Simulation summary

Q: What does RPBE on rescaled r2SCAN geometries give for a freestanding 1.14-nm-thick (110)-oriented thin film of Cu (space group #225) (9-atomic-layer slab, ordered N adsorption on the top side at a coverage of 5.5 × 10¹⁴ atoms/cm²) (remark: not checked against measurements)?
A: The nitrogen adsorption energy ΔE_ads per adatom (referenced to ½ N₂, negative if favorable, without zero-point correction) is 1.51 eV.